Within HSE06@PBE, a freestanding sheet of MoSe<sub>2</sub> (molybdenum diselenide) is found to have a computed energy gap of 2.1 eV.
Within BLYP, Br<sub>3</sub>Ca<sub>2</sub>Cl<sub>3</sub>Cs<sub>2</sub> (space group P-6m2) (1 + 1 superlattice) is found to have a computed energy gap of 4.4 eV.
HfO<sub>8</sub>SnTiZr (space group P2) (1 + 1 superlattice) was studied in HSEsol, where its computed energy gap equals 4.9 eV.
Ti4CoNiCu2 (space group P21/m) (2 + 2 superlattice) was studied in PBEsol, where its computed energy gap equals 0.0 eV.
MnSSe (space group P2/m) was studied in HSE06, where its computed energy gap equals 0.0 eV.
Within LDA, a freestanding sheet of CdCl<sub>2</sub> (cadmium chloride) (two layers, parallel, Cl over Cl) is found to have a computed energy gap of 3.7 eV.
Within HSE06, a freestanding sheet of WTe<sub>2</sub> (tungsten ditelluride) (two layers, turned 180°, Te over a hollow) (remark: doubtful: the step to a band edge, which was taken from another method's bands, may not hold here) is found to have a computed energy gap of 1.6 eV.
Mg2TeSe (space group P4/nmm) (4 + 4 superlattice) was studied in PBE, where its computed energy gap equals 0.8 eV.
A freestanding sheet of Sb<sub>2</sub>Se<sub>2</sub>Te (two layers, turned 180°, Se over Se) was studied in HSE06@PBE, where its computed energy gap equals 0.6 eV.
Within B3LYP, AlC<sub>2</sub>GaY<sub>6</sub> (space group R-3m) (2 + 2 superlattice) is found to have a computed energy gap of 0.5 eV.
Within HSEsol, a freestanding sheet of GaInSeTe is found to have a computed energy gap of 2.4 eV.
Within RPBE, Cs2Sn2IBrCl4 (space group P4/mmm) (1 + 1 superlattice) is found to have a computed energy gap of 0.6 eV.
Within WC, C<sub>3</sub>N<sub>3</sub>Nb<sub>4</sub>Ta<sub>2</sub> (space group Pm) (1 + 1 superlattice) is found to have a computed energy gap of 0.0 eV.
Within PBE, NbWGeSi3 (space group #8) is found to have a computed energy gap of 0.0 eV.
Within LAK, InMnNi<sub>2</sub> (space group Fm-3m) is found to have a computed energy gap of 0.0 eV.
Within PBEsol, LiSc (space group P4/mmm) (3 + 3 superlattice) is found to have a computed energy gap of 0.0 eV.